DFT results

Compound, Space group, Case, Theory, Remark, Result
Zr2VN2, C2/m, "(110) surface, 16.4 Å film", BEEF-vdW, -, density of states within about 0.2 eV of the Fermi energy 0.540 states/eV per atom
orthorhombic barium metasilicate, -, "(001) surface, 6.2-Å-thick slab", DFT-PBEsol, -, computed band gap 3.93 eV
SrRhNiGa2, I-4m2, -, DFT-HSE06, -, density of states within about 0.4 eV of the Fermi energy 0.332 states/eV per atom
RbAgO2, Cmcm, -, DFT-r2SCAN, -, B0 32 GPa
RuPdGaAl, Pmmm, "Cd substituting for Ga, 1 in 8", DFT-r2SCAN, -, density of states within about 0.4 eV of the Fermi energy 0.256 states/eV per atom
ordered Sr0.5Ca0.5BiO3, R3, -, DFT-r2SCAN, doubtful: this method may have relaxed the cell to another structure than the given one, hole effective mass (harmonic mean over directions) 1.193 m0; Hill-averaged shear modulus GH 47.41 GPa; polycrystalline Young's modulus (Hill) 124.7 GPa; frequency of the highest optical mode at Γ in the computed cell 531.0 cm^-1
Al2NP, P3m1, -, HISS, -, computed widest gap in the density of states around EF 1.126 eV; computed HOMO-LUMO energy gap ΔEHL 1.126 eV
Sc2SbTe, R-3m, -, DFT-HSE06, -, density of states within about 0.4 eV of the Fermi energy 0.427 states/eV per atom
rock-salt indium mononitride, -, "zinc on the indium site (Zn_In), 1 out of 16", DFT-PBEsol, -, density of states within about 0.4 eV of the Fermi energy 0.316 states/eV per atom
Ba3CuIn, C2/m, "(110) surface, 8.4-Å-thick slab", DFT-r2SCAN, -, workfunction 2.08 eV
ordered Sc0.4In0.4Al0.2N, R-3m, "hafnium on the scandium site (Hf_Sc), 1 out of 8", DFT-r2SCAN, -, a-axis lattice constant 3.177 Å; c 38.72 Å; ⟨d⟩ from the doped site to its 6 NNs 2.219 Å; relative change in volume per atom 0.238 %
Sn2PbP2Se6, P-3, -, WC, -, volume per atom 27.0 Å^3/atom